Calculated properties

Bi2P4O13 [No. 15] | r2SCAN | E_g (r2SCAN, no SOC): 5.37 eV